Computed values

Q: What does r²SCAN shifted to the HSE06 gap give for Hf1 O8 Sr6 (#225)?
A: The direct-transition absorption onset at α = 10 × 10⁴ cm⁻¹ is 5.62 eV, the coefficient of direct absorption for 589 nm light is 0.00 per μm and the ideal solar cell efficiency η (thickness L = 0.5 μm, direct absorption) is 0.0 %.

Task: estimate the r²SCAN+rVV10 result for As1 La6 Sn2 Te3 (#12).
Answer: occupied Sn 5p band center relative to the Fermi level -1.19 eV, number of electrons in occupied 4s states per As atom 1.5, occupied As 4s band center relative to the Fermi level -10.44 eV, number of electrons in occupied 4p states per As atom 3.8, occupied As 4p band center relative to the Fermi level -2.43 eV and number of electrons in occupied 5s states per Te atom 1.6

Q: What does r2SCAN give for B2 In1 Nb1 O6 (#31)?
A: The hole effective mass along b is 1.3 mₑ, the hole mass parallel to the c-axis is 1.9 mₑ and the hole effective mass along the a axis is 5.1 mₑ.

Task: estimate the r²SCAN shifted to the HSE06 gap result for Ca3CrN4 (Pnma).
Answer: computed absorption onset relative to the band gap 0.35 eV, direct-transition absorption onset at α = 10 × 10⁴ cm⁻¹ 3.10 eV, coefficient of direct absorption for 589 nm light 0.00 per μm and ideal solar cell efficiency η (thickness L = 0.5 μm, direct absorption) 5.8 %

Task: estimate the HSE06 result for Na2HgPb (F-43m).
Answer: computed E_g^SOC 0.00 eV

Task: estimate the r2SCAN result for Hf3Cu4Ga2 (C2/m).
Answer: Re ε_r at 633 nm wavelength -2.4 and imaginary permittivity ε″ at 633 nm 16

Q: What does r2SCAN give for Ga3 La1 Ni1 (#119)?
A: The absorptive part ε_2 of the interband dielectric function averaged from 800 to 2500 nm is 25.

Q: What does r²SCAN+rVV10 give for C8H6O2N2S4 (#2)?
A: The distance to the convex hull is 214 meV/atom, the cohesive energy of the solid is 4.85 eV atom⁻¹ and the density is 1.82 g cm⁻³.

Task: estimate the r2SCAN result for CaAg2TeSe4 (Imma).
Answer: C44 18.1 GPa, C55 17.5 GPa and C66 25.5 GPa

Task: estimate the r²SCAN+U result for Ca2 Hf1 Mo1 O6 (#14).
Answer: average net Bader charge per Ca atom 1.60 e, average net Bader charge per Hf atom 2.66 e, average net Bader charge per Mo atom 2.36 e and average net Bader charge per O atom -1.37 e

Q: What does r²SCAN+rVV10 give for C12H12N4NiO4 (#70)?
A: The average net Bader charge per Ni atom is 1.31 e, the average net Bader charge per C atom is 0.54 e, the average net Bader charge per O atom is -1.24 e, the average net Bader charge per N atom is -1.33 e and the average net Bader charge per H atom is 0.21 e.

Task: estimate the r2SCAN result for Hf3 Sb1 Ta1 (#12).
Answer: Ta-site V_zz 16.2 ×10²¹ V/m², asymmetry parameter of the electric field gradient at Ta 0.08, magnitude of C_Q(Ta) 1243 MHz, frequency of the uppermost Ta NQR line 266 MHz, Sb-site V_zz 10.6 ×10²¹ V/m² and asymmetry parameter of the electric field gradient at Sb 0.10